formula, method, remark, "log10 of the rate constant in cm³ molecule⁻¹ s⁻¹ (100 °C, high-pressure limit)", "log10 of the rate constant in cm³ molecule⁻¹ s⁻¹ (200 °C, high-pressure limit)", "log10 of the rate constant in cm³ molecule⁻¹ s⁻¹ (300 °C, high-pressure limit)", "log10 of the rate constant in cm³ molecule⁻¹ s⁻¹ (400 °C, high-pressure limit)"
the gas-phase ligand exchange MoO2Br2 + SiH2Cl2 → MoO2BrCl + SiH2BrCl, transition-state theory with Eckart tunneling on PW6B95-D3(BJ)//ωB97X-D3(BJ), not checked against measurements, -29.4, -26.4, -24.4, -22.9